First-principles data

compound  case  functional  remark  result
gaseous W(CO)2(PH3)  name: dicarbonyl(phosphine)tungsten  PBE0-D3(BJ)//ωB97X-D3(BJ)  not checked against measurements; a ground state's spin is unsure  adiabatic IE 7.12 eV
gaseous FeOBr  name: bromooxoiron  ωB97M-V//ωB97X-D3(BJ)  not checked against measurements; the double hybrid and the other functionals disagree  adiabatic IE 10.29 eV
gaseous Ni(MeCp)H  name: hydrido(methylcyclopentadienyl)nickel  ωB97M-V//ωB97X-D3(BJ)  not checked against measurements  adiabatic IE 7.67 eV; vertical photodetachment energy of the anion 1.53 eV